HSE06 hybrid DFT run on Hf5TaAg2 (#115) (remark: doubtful: it includes the strain energy of another functional's geometry) finished: E_f = 0.16 eV atom⁻¹